{"formula": "H-terminated Si(111) (one H per surface Si atom)", "case": "etch step (*Si)Ge(OH)3 + HF(g) → *SiH + GeF(OH)3(g) (HF breaking the last Ge-Si back bond), cell area 1.15 nm²", "xc": "r2SCAN+rVV10", "newly formed Si–H bond distance in the product state [Å]": 1.50}